Simulation summary

Task: estimate the r²SCAN+rVV10 result for SrLaCuTe₃ (Cmcm).
Answer: mean atomic volume 32 Å³/atom

Task: estimate the r2SCAN result for SrLaAuZn (P4mm).
Answer: mean atomic volume 28 Å³/atom

Task: estimate the r2SCAN result for Sc₃Mg₃In₂ (Pm).
Answer: mean atomic volume 22 Å³/atom

Task: estimate the r²SCAN+rVV10 result for Nb4S9Br8 (I4mm).
Answer: mean atomic volume 27 Å³/atom